DFT results

compound, symmetry, case, theory, result
As₂BiSeY₄, No. 10, "Ta-on-Y substitution (next to 3 As, 2 Bi and 1 Se), 1 out of 16", HSE, density of states within about 0.4 eV of the Fermi level 0.237 states/eV per atom
Ir₃Rh, No. 123, "Cu-on-Ir substitution (next to 12 Ir), 1 out of 24", HSE, density of states within about 0.4 eV of the Fermi level 0.744 states/eV per atom
CoAg, P-3m1, "Cd substituting for Ag, 1 in 18", GGA-PBEsol, density of states within about 0.4 eV of the Fermi level 0.704 states/eV per atom; spin polarisation near the Fermi level -56.96 %; net spin moment of the cell 31.03 μB; largest spin moment on one atom 1.795 μB
CuNbRu, No. 107, -, mBEEF, density of states within about 0.4 eV of the Fermi level 0.591 states/eV per atom
NZr₃, No. 167, "neutral Zr vacancy, 32 atoms per supercell", HISS, density of states within about 0.4 eV of the Fermi level 0.550 states/eV per atom
CrB, Cmcm, -, r²SCAN, density of states within about 0.4 eV of the Fermi level 0.632 states/eV per atom
AlHf₂Zr, No. 123, "neutral Al antisite on the Zr site, 32 atoms per supercell", GGA-PBEsol, density of states within about 0.4 eV of the Fermi level 0.798 states/eV per atom
Ru2CuAl3, P4/mmm, -, r²SCAN, density of states within about 0.4 eV of the Fermi level 0.345 states/eV per atom
C₃Cr₂Ta₂, No. 2, "Zr-on-Ta substitution, 1 out of 10", v2-sregTM, density of states within about 0.4 eV of the Fermi level 0.496 states/eV per atom
CaNi4AsP2, P4/mmm, "Sb substituting for P, 1 in 8", OFR2, density of states within about 0.4 eV of the Fermi level 0.584 states/eV per atom
Ag₂Au₉Sr₃, No. 12, "neutral B at an interstitial site, 28 atoms per supercell", MS-B86bl, density of states within about 0.4 eV of the Fermi level 0.320 states/eV per atom
AuInZr, No. 186, "W-on-Zr substitution, 1 out of 12", GGA-PBEsol, density of states within about 0.4 eV of the Fermi level 0.500 states/eV per atom
HfNb₂O₈Ti, No. 6, -, DFT-LDA, density of states within about 0.4 eV of the Fermi level 0.240 states/eV per atom
TiNb8, I4/mmm, "Mo substituting for Nb (next to 6 Nb and 2 Ti), 1 in 24", GAM, density of states within about 0.4 eV of the Fermi level 1.490 states/eV per atom
C₆NbTa₃V₂, No. 99, "Hf-on-vanadium substitution (site 1 of 2), 1 out of 8", HSE, density of states within about 0.4 eV of the Fermi level 0.285 states/eV per atom
Ti3Pd4Ag, Pmma, "Au substituting for Pd (site 2 of 2), 1 in 16", GGA-PBEsol, density of states within about 0.4 eV of the Fermi level 0.884 states/eV per atom; spin polarisation near the Fermi level 4.20 %; net spin moment of the cell 2.841 μB; largest spin moment on one atom 0.326 μB